DFT results

CdI2-type HfSe<sub>2</sub>, -1.6% uniaxial strain along [11-20]; PET-OMAD-S+D3(BJ) (machine-learned potential); volume 22 Å³ per atom